Simulation summary

LAK on r2SCAN geometries run on low-density amorphous InGaZnO₄ (5.24 g/cm³), Ga atom (bonded to 4 O; 2.75 Å from the defect) at interstitial H (charge -1; as H on metal; nearest metals Zn at 1.8 Å, In at 1.9 Å, Zn at 2.7 Å, Ga at 2.7 Å and In at 2.8 Å) (remark: such values missed their lab check; a learned potential made the glass; usually not the lowest form at this charge; includes a lasting rearrangement of the glass) finished: ⁷¹Ga QCC (C_Q) = 19.1 MHz